Calculated properties

According to r2SCAN+rVV10, Rb2P2S6 (Immm) has a Rb root mean square displacement (1D RMSD) at 298 K of 0.169 Å, a P root mean square displacement (1D RMSD) at 298 K of 0.139 Å and a S root mean square displacement (1D RMSD) at 298 K of 0.161 Å.